Computed values

## SnZnO₂ (C2/m, no. 12)
HSE06 results
theoretical least direct gap: 2.81 eV